DFT results

Formula; Case; Theory; Remark; Result
SiH3N(CH3)2* → N(CH3)2* + SiH3* on CH2CHCH2-precovered (3.4 nm⁻²) Co/Si-terminated CoSi(100); 1.17 nm² cell; RPBE//rev-vdW-DF2; "an adsorbed state may be short-lived; it may split as it lands; the layer rearranges into a higher form than its reference, and a lower one may exist; only an estimate, as no saddle converged; the reactant is unbound in this method, so this means little"; energy barrier for the surface reaction from the adsorbed initial state 1.83 eV
the reaction Co(PF3)3* → Co(PF3)2* + PF3* on Co(0001); -; r2SCAN+rVV10//rev-vdW-DF2; "the same calculation in rev-vdW-DF2 missed its lab check; a bond is so stretched that an adsorbate may be little more than its pieces; a ligand is bound by another atom than usual; its magnetic state may differ from rev-vdW-DF2's"; energy barrier for the surface reaction from the adsorbed initial state 0.42 eV
the reaction AlH(CH3)2* → Al(CH3)2* + H* on Al-terminated θ-CuAl2(001) precovered with 9.6 Cl per nm²; 1.46 nm² cell; optB88-vdW//rev-vdW-DF2; "the same calculation in rev-vdW-DF2 missed its lab check on clean surfaces' barriers; the surface itself rearranges; the layer rearranges into a higher form than its reference, and a lower one may exist; the layer has a lower arrangement that the search missed; may include a further rebuilding of the surface"; energy barrier for the surface reaction from the adsorbed initial state 0.28 eV
dissociation of adsorbed CCO into adsorbed C2 and O on O-precovered Mo(321) (18.9 O atoms per nm²); 1.11 nm² cell; rev-vdW-DF2; "this method missed its lab check on clean surfaces' barriers; the surface itself rearranges; the layer rearranges into a lower form than its reference; an adsorbed state may be short-lived; the layer has a lower arrangement that the search missed; the barrier may be too high, as the path starts above the reactants' lowest state; counts from the reactant's rearranged layer; the top may be too high, as its layer is in a higher form than the reactant's; may include a further rebuilding of the surface"; energy barrier for the surface reaction from the adsorbed initial state 3.43 eV
the reaction (CH3)2NNH2* → N(CH3)2* + NH2* on Ru(0001) precovered with 11.8 F per nm²; 1.02 nm² cell; r2SCAN+rVV10//rev-vdW-DF2; "the same calculation in rev-vdW-DF2 missed its lab check on clean surfaces' barriers; the barrier may be too high, as the path starts above the reactants' lowest state"; "energy barrier for the surface reaction from the adsorbed initial state 1.48 eV; ΔEa,app (covered − clean), with gas-phase reference states 0.82 eV"
CHOH_ads → HCO_ads + H_ads on silicon-terminated Mo5Si3(110); -; RPBE//rev-vdW-DF2; -; energy barrier for the surface reaction from the adsorbed initial state 0.85 eV
reaction Rh(cod)(Cp)* → Rh(Cp)* + cod* on Rh(211) precovered with 11.2 H per nm²; 1.78 nm² cell, cod: 1,5-cyclooctadiene; rev-vdW-DF2; "this method missed its lab check on clean surfaces' barriers; an adsorbate's ring lies on the surface, and has nearly left its metal; DFT didn't follow the whole path"; energy barrier for the surface reaction from the adsorbed initial state 1.79 eV
transfer of one hydrogen atom from SiH3CH3* to the surface, leaving SiH2CH3*, on NiSi(111) (Ni/Si-terminated, 2.6 preadsorbed PF3/nm²); 1.16 nm² cell; RPBE//rev-vdW-DF2; the reactant is unbound in this method, so this means little; energy barrier for the surface reaction from the adsorbed initial state 0.68 eV
the reaction Al(C2H5)2(acac)* → Al(C2H5)(acac)* + C2H5* on Al-terminated Ni2Al3(10-11); acac: acetylacetonate; RPBE//rev-vdW-DF2; -; "energy barrier for the surface reaction from the adsorbed initial state 0.42 eV; apparent activation energy relative to the gas-phase reactant -0.39 eV"
Cl transfer from adsorbed Ti(CH3)Cl2 to the Si/Ti-terminated C54-TiSi2(131) surface (unit cell with a < b < c) to give Ti(CH3)Cl* and Cl*; -; rev-vdW-DF2; this method missed its lab check; energy barrier for the surface reaction from the adsorbed initial state 0.77 eV
reaction CHCHCHCHC* → CHCHCHC* + CH* on Al/Cu-terminated η2-CuAl(001) (axes b < c < a); -; rev-vdW-DF2; this method missed its lab check; energy barrier for the surface reaction from the adsorbed initial state 1.50 eV
the reaction SiH3Cl* → SiH2Cl* + H* on Si-terminated CoSi2(111) precovered with 9.9 Cl per nm²; 1.12 nm² cell; optB88-vdW//rev-vdW-DF2; "the same calculation in rev-vdW-DF2 missed its lab check on clean surfaces' barriers; the surface itself rearranges; the layer has a lower arrangement that the search missed; the layer rearranges into a higher form than its reference, and a lower one may exist; may include a further rebuilding of the surface; DFT didn't follow the whole path"; energy barrier for the surface reaction from the adsorbed initial state 1.44 eV
SiClI2* → SiI2* + Cl* on the Mo/Si-terminated (110) surface of tetragonal MoSi2; -; RPBE//rev-vdW-DF2; -; energy barrier for the surface reaction from the adsorbed initial state 0.49 eV
reaction AlH3(N(CH3)3)* → AlH2(N(CH3)3)* + H* on Al/Sc-terminated Al3Sc(111) precovered with 2.5 Me-amd per nm²; 2.03 nm² cell, Me-amd: N,N'-dimethylacetamidinate; optB88-vdW//rev-vdW-DF2; "the same calculation in rev-vdW-DF2 missed its lab check on clean surfaces' barriers; the layer rearranges into a higher form than its reference, and a lower one may exist; it may split as it lands"; energy barrier for the surface reaction from the adsorbed initial state 0.11 eV
the reaction AlI* → Al* + I* on Al/Rh-terminated RhAl(110) precovered with 7.9 P per nm²; 1.01 nm² cell; rev-vdW-DF2; "this method missed its lab check on clean surfaces' barriers; the surface itself rearranges; the layer rearranges into a lower form than its reference; the layer has a lower arrangement that the search missed; counts from the reactant's rearranged layer; the search may have missed a lower arrangement of the layer"; energy barrier for the surface reaction from the adsorbed initial state 1.40 eV
CCHCHCHCHC(a) → CCHCHCHCC(a) + H(a) on the Ir(111) surface with a preadsorbed nitrogen density of 3.9 atoms/nm²; 1.03 nm² cell; optB88-vdW//rev-vdW-DF2; "the same calculation in rev-vdW-DF2 missed its lab check on clean surfaces' barriers; the layer rearranges into a higher form than its reference, and a lower one may exist"; energy barrier for the surface reaction from the adsorbed initial state 1.52 eV
CH3CO(ads) → CH2CO(ads) + H(ads) on RuAl(110) with mixed Al/Ru termination; -; RPBE//rev-vdW-DF2; -; energy barrier for the surface reaction from the adsorbed initial state 0.60 eV
reaction Al(N(CH3)2)2(dmap)* → Al(N(CH3)2)(dmap)* + N(CH3)2* on Al-terminated NiAl(100); dmap: 1-dimethylamino-2-propoxide; optB88-vdW//rev-vdW-DF2; the same calculation in rev-vdW-DF2 missed its lab check; "energy barrier for the surface reaction from the adsorbed initial state 0.61 eV; apparent activation energy relative to the gas-phase reactant -2.87 eV"
reaction NiCp(NO)* → Ni(cyclo[CCHCHCHCH])(NO)* + H* on Ni-terminated δ-Ni2Si(100) (axes b < a < c) precovered with 7.6 H per nm²; 1.05 nm² cell; RPBE//rev-vdW-DF2; "the layer rearranges into a higher form than its reference, and a lower one may exist; the barrier may be too high, as the path starts above the reactants' lowest state"; energy barrier for the surface reaction from the adsorbed initial state 1.54 eV
cleavage of Si3H8* into SiH3SiH2SiH2* + H* on a NbSi2(10-12) slab terminated by Si and pre-covered by 7.8 CH3O per nm²; 1.53 nm² cell; RPBE//rev-vdW-DF2; "the surface itself rearranges; an adsorbed state may be short-lived; it may split as it lands; the barrier may be too high, as the path starts above the reactants' lowest state; the layer rearranges into a higher form than its reference, and a lower one may exist; the reactant is unbound in this method, so this means little"; energy barrier for the surface reaction from the adsorbed initial state 2.77 eV
the reaction AlBrI2* → AlBrI* + I* on Al-terminated D023-ZrAl3(110); -; optB88-vdW//rev-vdW-DF2; "the same calculation in rev-vdW-DF2 missed its lab check; the saddle is mainly another motion than the bond's breaking"; "energy barrier for the surface reaction from the adsorbed initial state 0.02 eV; apparent activation energy relative to the gas-phase reactant -2.50 eV"
the reaction SiH3Cl* → SiH3* + Cl* on Si-terminated NiSi2(111) precovered with 1.7 PF3 per nm²; 1.15 nm² cell; RPBE//rev-vdW-DF2; "only an estimate, as no saddle converged; the reactant is unbound in this method, so this means little"; energy barrier for the surface reaction from the adsorbed initial state 0.67 eV
dissociation of adsorbed SiH2Cl2 into adsorbed SiHCl2 and H on the Cl-covered, Si-terminated TaSi2(10-12) surface (9.2 Cl nm⁻²); 1.53 nm² cell; RPBE//rev-vdW-DF2; "the surface itself rearranges; the layer rearranges into a lower form than its reference; it may split as it lands; the layer has a lower arrangement that the search missed; the barrier may be too high, as the path starts above the reactants' lowest state; counts from the reactant's rearranged layer; the top may be too high, as its layer is in a higher form than the reactant's; may include a further rebuilding of the surface; the layer is metastable; the reactant is unbound in this method, so this means little"; energy barrier for the surface reaction from the adsorbed initial state 3.31 eV